DFT-PBEsol gives orthorhombic Ta2V6Pd [Immm, No. 71] a mean atomic volume of 14.1 Å^3/atom. DFT-r2SCAN gives tetragonal Cs2KMoBr4Cl2 [I4/mmm, No. 139] a formation energy per atom of -1.75 eV/atom. DFT (LDA) gives cubic IrPtSi [F-43m, No. 216] (remark: doubtful: it includes the strain energy of another functional's geometry) a formation energy per atom of -0.65 eV/atom. DFT-HSE06 gives the (100) surface of Fe8Pt [I4/mmm] (8.6 Å film) a computed energy band gap of 0.00 eV. DFT (LDA) predicts that Ca-site Ba (6-fold site) in rhombohedral Ca4IrO6 [R-3c, No. 167] (site fraction 1/16) has a net magnetic moment of the simulation cell (spin only) of 4 Bohr magnetons and a maximum atom-resolved spin moment of 0.575 Bohr magnetons. DFT-r2SCAN predicts that a neutral Ir antisite on the Y site in rhombohedral Y2Ir3Ga [R-3m, No. 166] (supercell size: 48 atoms, reference: pure elements) has an E_f of 2.85 eV. DFT-HSE06 gives a (100) film of KCuO2 (about 9 Å thick, with Cs for the outermost K) a CBM depth below vacuum of 1.90 eV. BLYP gives the (110) surface of RhZn [Pm-3m] (14.7 Å film) an electron work function of 4.29 eV. MACE-MPA-0 (machine-learned potential) predicts that trigonal RuRh2Co2 [P3m1, No. 156] has a K0 of 246 GPa. DFT (LDA) gives trigonal Co2NiSi3 [P-3m1, No. 164] a density of states N(E) averaged over approximately EF ± 0.2 eV of 0.454 states/eV per atom. SevenNet-l3i5 (machine-learned potential) predicts that monoclinic GeSiC [Cm, No. 8] (remark: doubtful: it relaxed to a cell whose proportions differ from the given one's by over 8%) has a formation energy per atom of 0.26 eV/atom. DFT-r2SCAN predicts that the neutral La vacancy in tetragonal BaLa2FeS5 [I4/mcm, No. 140] (36-atom simulation cell) has a net magnetic moment of the simulation cell (spin only) of 19 Bohr magnetons and a maximum atom-resolved spin moment of 3.563 Bohr magnetons. r2SCAN+D3(BJ) gives monoclinic P2Se3 [P21/c, No. 14] a formation energy per atom of -0.06 eV/atom. DFT-HSE06 gives Al2PAs [Pca21] a computed widest gap in the density of states around EF of 1.349 eV and a computed gap between the highest occupied and lowest unoccupied levels of 1.349 eV. DFT-PBEsol gives a neutral Ge-on-Al antisite (4-fold site) in LaAgAl4Ge2 [R-3m] (32-atom cell) a density of states N(E) averaged over approximately EF ± 0.4 eV of 0.315 states/eV per atom. DFT-HSE06 gives a neutral Mo antisite on the W site (next to 6 Ag, 2 Ir and 4 W) in orthorhombic WMoIrAg [Pmm2, No. 25] (supercell size: 32 atoms, reference: pure elements) (remark: doubtful: it includes the strain energy of another functional's geometry) an E_f of -0.29 eV. SevenNet-0 (machine-learned potential) predicts that cubic NaReF6 [Fm-3m, No. 225] has a mean atomic volume of 19.3 Å^3/atom. vdW-DF-C09 gives neutral O at an interstitial site in monoclinic Hf3Pd4Ge2Si2 [C2/m, No. 12] (33-atom simulation cell) a density of states N(E) averaged over approximately EF ± 0.4 eV of 0.343 states/eV per atom. DFT-r2SCAN gives hexagonal W2MoCrN4(11-20) [P-6m2, No. 187] (7.0 Å thick layer) an E_surf of 2.44 J m-2. DFT-r2SCAN gives Ge-site Sn in tetragonal ZnGeAs2 [P-4m2, No. 115] (site fraction 1/8) an a-axis length of 4.003 Å, a lattice parameter c of 5.703 Å, an average distance from the impurity site to the 4 nearest atoms of 2.620 Å and a change in average atomic volume of 1.445 %. DFT-HSE06 gives rhombohedral GeSi5 [R32, No. 155] a computed smallest valence-to-conduction band gap at the same k-point of 1.476 eV. DFT-PBEsol gives triclinic SrPS4(110) [P-1, No. 2] (10.8 Å thick layer) an IP of 6.04 eV. r2SCAN+rVV10 predicts that Ni-site Pt in rhombohedral HfCoNiSi3 [R3m, No. 160] (site fraction 1/4) (remark: doubtful: the average over energy may be far from the value at the Fermi level itself, and can even change the other way) has a density of states N(E) averaged over approximately EF ± 0.4 eV of 0.313 states/eV per atom. r2SCAN+SOC gives hexagonal Ca2RhZn3(10-10) [P63/mmc, No. 194] (9.2 Å thick layer) a density of states N(E) averaged over approximately EF ± 0.2 eV of 0.514 states/eV per atom. PET-OMAD-S (machine-learned potential) predicts that rhombohedral Ta3W3Al2 [R32, No. 155] has a formation energy per atom of -0.10 eV/atom. DFT-HSE06 predicts that tetragonal SrO2 [I4/mmm, No. 139] has an a-axis length of 3.538 Å, a lattice parameter c of 6.700 Å, a theoretical density of 4.738 g cm⁻³, a nearest-neighbor distance averaged over all atoms of 1.846 Å and an average distance from Sr to its 10 nearest neighbors of 2.609 Å. In the lab, it shows a = 3.568, c = 6.616 Å (tetragonal) and a density of 4.78 g/cm³. DFT-PBEsol predicts that monoclinic Sr2Cu2HfSe5(010) [C2/m, No. 12] (8.0 Å thick layer) has an IP of 4.57 eV. DFT-HSE06 predicts that tetragonal Ti5Ni3(110) [P4/mmm, No. 123] (6.3 Å thick layer) has a computed energy band gap of 0.00 eV. DFT-r2SCAN predicts that the neutral Sc vacancy (site 2 of 2) in rhombohedral LiSc2BiO6 [R3, No. 146] (supercell size: 40 atoms, reference: pure elements) has an E_f of 13.31 eV. HISS+SOC predicts that a neutral Se antisite on the Te site (site 1 of 3) in hexagonal W3MoSe2Te6 [P-6m2, No. 187] (36-atom simulation cell) has a computed widest gap in the density of states around EF of 0.392 eV and a computed gap between the highest occupied and lowest unoccupied levels of 0.392 eV. DFT-r2SCAN predicts that neutral H at an interstitial site in tetragonal Rb2MnF5 [P4/mmm, No. 123] (supercell size: 32 atoms, reference: pure elements) has an E_f of 0.58 eV. r2SCAN+SOC gives trigonal Hf2ZrC2N(11-20) [P3m1, No. 156] (9.8 Å thick layer) an electron work function of 3.23 eV.